First-principles data

When dissociative electron attachment to gas-phase HNC yielding C⁻ and NH (parent molecule: hydrogen isocyanide) is calculated with ωB97M-V//ωB97X-D3(BJ) (remark: not checked against measurements), the thermochemical threshold energy at 0 K is 7.81 eV.
When an adatom of rhodium on the Rh–Si-terminated (101) facet of RhSi in the MnP structure (top atoms shifted to the lowest form found in the cut's own cell) is calculated with r2SCAN (remark: not checked against measurements; uses lower magnetic states in which it wasn't relaxed), the Vineyard attempt frequency (along [010]) is 6.8 THz and the magnitude of the saddle's imaginary frequency (along [010]) is 1.3 THz.
We ran r2SCAN on an H atom (neighbours Ga at 1.60 Å (which has 3 O), Zn at 1.93 Å (3 O); nearest O at 2.69 and 2.72 Å) at an O vacancy holding two H (charge +1; as two H on metals; the missing O was bonded to 2 Ga and 2 Zn; nearest metals Ga at 1.8 Å, Zn at 2.1 Å, Ga at 2.7 Å, Zn at 3.0 Å and Zn at 3.6 Å) in amorphous InGaZnO4 with a low mass density of 5.24 g cm⁻³ (remark: a learned potential made the glass; the structure isn't a minimum in HSE06; this form is never the stable one in HSE06) and found that its net s spin on the atom (in its PAW sphere) is 0.002 electrons.
We ran RPBE-D3//r²SCAN+rVV10 on Hf(NMe2)4 adsorbed on Ge(100)-(2×1), with one Cl on each dimer atom (coverage 0.78 per nm², reacted: HfC8H24N4Cl (with Cl from the surface, on Ge)) (remark: not checked against measurements; other products may be lower) and found that its reactive adsorption energy from the gas (negative if exothermic) is -0.84 eV.
When the band of the N-H stretch of hydrogen-bonded NH bonded to two Si (mixed with the antisymmetric C-H stretch of CH2 bonded to C and Si; the lower in wavenumber of 2 such; 2 modes per cell) at the reacting site after the step N-H* + Si(nPr)Cl3 → N-Si(nPr)Cl2* + HCl on β-Si3N4(0001) with 6.0 NH2 and 6.0 NH per nm² (1.5 nm² cell) is calculated with PBEsol (remark: not checked against measurements; the product may have lower forms; rough, from few k-points), the infrared intensity (per cell, summed over both in-plane directions) is 1800 km/mol.
When a N-for-O substitution in C-type O3Y2 (charge +2, spin 1/2, about C1 symmetry, nucleus: O with 1 N at 1.38 Å and 3 Y at 2.27 to 2.57 Å, 1.38 Å from the atom with the most spin) is calculated with r²SCAN on HSE06 geometries, the quadrupole coupling eQVzz/h of ¹⁷O is -10.9 MHz and the net spin on the atom (in its Voronoi cell) is 0.236 electrons.
When MoO2Cl2 adsorbed on a full inhibitor layer of pyridine (bound by pyridine → C5H4N* + ½ H2; 4.7 per nm²) on bare W(110) (1.48 nm² cell) is calculated with r²SCAN+rVV10 (remark: not checked against measurements; it binds more strongly between the inhibitors; the adsorbed precursor is ionized, so this holds only at about one per cell), the molecular adsorption energy (negative if bound) is -1.01 eV.
We ran optB88-vdW//rev-vdW-DF2 on the reaction 5/6 [Al(N(CH3)2)3]2(g) + 1/2 [CoCl2]2(g) → CoAl(s) + 2/3 AlCl3(g) + 5 CH3NCH2(g) + 5/2 H2(g) (remark: this method missed its lab check, putting depositions too far uphill) and found that its electronic reaction energy is 5.27 eV, its reaction free energy with each gas at 1 bar (200 °C) is -0.58 eV, its reaction free energy with each gas at 1 bar (300 °C) is -1.60 eV and its reaction free energy with each gas at 1 bar (400 °C) is -2.63 eV.
When gaseous 1-C4F8⁺ (doublet, cation of: octafluoro-1-butene) is calculated with ωB97X-D3(BJ), the least positive Hirshfeld charge on one F atom is -0.05 e, the most positive Hirshfeld charge on one F atom is 0.10 e, the least positive Hirshfeld charge on one C atom is 0.13 e, the most positive Hirshfeld charge on one C atom is 0.33 e, the lowest Hirshfeld spin population on one F atom is 0.00 and the highest Hirshfeld spin population on one F atom is 0.14.
We ran harmonic transition-state theory on RPBE//rev-vdW-DF2 on the reaction TiCpCl2* + AlH3Cl* → TiHCpCl2* + AlH2Cl* on Al-terminated γ-TiAl(110) (remark: may include the slab's own magnetism; a bond is so stretched that an adsorbate may be little more than its pieces; the barrier may be far too high, as the path may not begin at the reactant's lowest pose; further bonds break past the saddle) and found that its log10 of the forward rate constant in s⁻¹ (200 °C, per site at unit coverages) is 5.8, its log10 of the forward rate constant in s⁻¹ (300 °C, per site at unit coverages) is 7.0 and its log10 of the forward rate constant in s⁻¹ (400 °C, per site at unit coverages) is 7.9.
When O segregated at the Σ3 (112)[1-10] symmetric tilt grain boundary in fcc Ir (one solute atom per 0.72 nm²) is calculated with PBEsol (remark: only its sign in r2SCAN was checked against measurements), the Rice-Wang change in the work of separation per solute atom (negative if embrittling) (solute at its most stable site on either fracture surface) is -3.88 eV.
We ran r²SCAN+rVV10 on one CO2 molecule in amorphous SiO2 (OH/Si = 1/6, modeled as Si36O75H6) (at one cell's bottleneck, in a ring of 10 Si and 10 O atoms, centred 1.91 Å from the nearest atom of the undisturbed glass, closest contact O to H 2.18 Å) (remark: the glass is a bond-switching model) and found that its length of the hop over the barrier is 1.4 Å, its largest net move of an atom of the glass in the hop over the barrier is 0.5 Å, its barrier of that single hop from its shallower side (at coarser settings) is 0.10 eV and its barrier of that single hop from its deeper side (at coarser settings) is 0.21 eV.
We ran PBEsol on r²SCAN+rVV10 geometries on a short-circuited W(110)/Hf0.5Zr0.5O2(001)/W(110) capacitor with a polar Pca2_1 film (8 cation planes thick, ordered alloy, at +1% biaxial strain, bcc W strained to fit the film, abrupt single-domain model, polarization counted from cubic fluorite) (remark: the same calculation in HSE06 missed its lab check) and found that its electron barrier (interface that the polarization points away from) is 1.35 eV, its electron barrier (interface that the polarization points toward) is 1.61 eV, its hole barrier (interface that the polarization points away from) is 2.68 eV and its hole barrier (interface that the polarization points toward) is 2.41 eV.
We ran r2SCAN on a Zn atom (bonded to 4 O; to 5 O without the defect; 2.61 Å from the defect) at interstitial H (charge +1; as a hydroxyl; nearest metals Ga at 2.4 Å, Ga at 2.6 Å, Zn at 2.6 Å, Zn at 2.6 Å and Zn at 2.6 Å) in amorphous gallium zinc oxide with an atomic Ga:Zn ratio of 1:1 (remark: such values missed their lab check; a learned potential made the glass; includes a lasting rearrangement of the glass) and found that its quadrupole coupling C_Q of ⁶⁷Zn is 32.4 MHz and its field-gradient asymmetry η is 0.67.
When an unsupported Ø 0.86 nm nanowire with [010] axial orientation, made of PtSi [Pnma] (14 atoms per repeat, as Pt7Si7) is calculated with r2SCAN (remark: this method missed its lab check on elements' work functions; partly reconstructed from the ideal cut), the work function is 4.80 eV.
When the etch step *CoF + *F → CoF2(g) (the Co is an adatom, and takes F from the terrace) on Co(0001) with 4.8×10¹⁴ F/cm² on its terrace (0.84 nm² cell) is calculated with RPBE//r²SCAN+rVV10 (remark: not checked against measurements), the activation barrier (from the start of the path) is 0.25 eV and the reverse barrier (from the adsorbed products) is 0.27 eV.